DFT results

compound & system & functional & Wiberg bond order from Co to the ligand's ring N & Wiberg bond order from Co to the ligand's carboxyl O & lowest Wiberg bond order from Co to water & highest Wiberg bond order from Co to water \\
\hline
[Co(C7H3NO4)(H2O)3] dissolved in water & distorted octahedral, quartet, ligand bound by 2 carboxyl O and 1 ring N; ligand, in any protonation state: dipicolinate & ωB97M-V/SMD//B3LYP-D4 with no outer waters & 0.21 & 0.17 & 0.14 & 0.17 \\